DFT results

| crystal | space group | case | theory | remark | result |
|---|---|---|---|---|---|
| Fe2Pt | I41/amd | - | r2SCAN | - | net magnetization 2.13 μB/atom |
| antimony trisulfide | P21/m | 2D slab, 3-layer slab | r2SCAN+D3(BJ) | - | cleavage energy 0.41 J/m^2 |
| Pd2SnSe3 | P-3m1 | - | PET-OMat-S (machine-learned potential) | - | second-order elastic constant C44 31.68 GPa; Hill-averaged Poisson ratio 0.347; polycrystalline longitudinal sound velocity 3.281 km s⁻¹; speed of sound (shear waves, polycrystal) 1.590 km s⁻¹; Debye temperature derived from elastic moduli 190.0 K |
| Ca2Ni6Cu3Ag | Imm2 | - | PBEsol | - | mean atomic volume 14.1 Å3/atom |
| InGa3Al8As12 | Cm | - | LDA | doubtful: it includes the strain energy of another functional's geometry | excess enthalpy over a mechanical mixture of Imm2 InAl2As3 and Imm2 GaAl2As3 1.942 meV per atom |
| Ga6As5Sb | Cm | - | SOGGA | doubtful: it includes the strain energy of another functional's geometry | formation energy from the elements -0.11 eV atom⁻¹ |
| ScAlTa2O8(010) | Cmmm | t_film = 10.1 Å | HSE06 | - | mean NN distance 1.931 Å; film thickness t from the outermost nuclear positions 9.227 Å; minimum atomic pair distance r_min 1.848 Å |
| MgLa2O4 | Cmce | (110) surface, 5.0 Å film | WC | - | valence band maximum below the vacuum level 4.22 eV |
| Sc4InC2S | P-6m2 | (11-20) surface, 5.0 Å film | vdW-DF3-opt1 | - | vacuum work function 3.57 eV |
| Li3BaNb4O12 | Im-3 | neutral native oxygen interstitial, 40-atom simulation cell, with respect to the elemental phases | HSE06 | doubtful: it includes the strain energy of another functional's geometry | energy of formation -1.51 eV |
| Sc3AsTe3 | P21/m | neutral arsenic vacancy defect, 28-atom simulation cell, with respect to the elemental phases | HSE06 | doubtful: it includes the strain energy of another functional's geometry | energy of formation 3.97 eV |
| IrNiSe4 | C2/m | - | r2SCAN+D3(BJ) | - | mean atomic volume 19.0 Å3/atom |
| Rb3Tl3Cl2Br4 | Cm | - | PET-OMat-S (machine-learned potential) | - | bulk modulus B0 14 GPa |
| V2Pt3S3Se7 | - | neutral platinum vacancy defect (site 2 of 3) in a sheet, periodic cell with 30 atoms | r2SCAN | - | z_max − z_min of the atomic positions 3.569 Å; average outward breathing displacement of the defect's nearest neighbours -0.118 Å; maximum host-atom displacement 0.792 Å |
| RbCl2F(110) | P4/mmm | t_film = 11.2 Å | EV93 | - | valence band maximum below the vacuum level 5.92 eV |
| AgAlTe2 | I-42d | Ta substituting for Al, 1 in 8 | r2SCAN | - | lattice parameter a 6.377 Å; unit cell dimension c 12.19 Å; mean dopant–neighbour distance over the 4 closest atoms 2.713 Å; change in cell volume per atom 0.793 % |
| LaAuAlGa5 | P4mm | - | LDA | doubtful: it includes the strain energy of another functional's geometry | excess enthalpy over a mechanical mixture of P4/mmm LaAuGa6 and P4/mmm LaAuAl6 25.55 meV per atom |
| SrZn2Sn2(100) | P21/m | t_film = 4.7 Å | r2SCAN | - | computed E_gap 0.00 eV |
| SrAu2SnSe4 | I222 | (010) surface, 7.9 Å film | r2SCAN | - | γ_surf 0.32 J/m^2 |
| FeTi2Si2 | P4/mbm | - | r2SCAN+rVV10 | - | formation energy from the elements -0.68 eV atom⁻¹ |
| LiAuC2(11-20) | P-6m2 | t_film = 5.6 Å | HISS+SOC | - | computed E_gap 2.66 eV |
| alpha-alumina | R-3c | iron at the aluminum position, sublattice concentration 1/16 | vdW-DF2 | - | M_tot per cell 5 Bohr magnetons; maximum spin magnetic moment on a single atom 4.040 Bohr magnetons |
| molybdenum diphosphide(100) | Cmc21 | t_film = 7.8 Å | HISS | - | vacuum work function 4.12 eV |
| D019 WIr3 | - | magnesium at the iridium position, sublattice concentration 1/18 | LDA | - | mean density of states in a window of roughly ±0.4 eV centred on EF 0.582 states/eV per atom |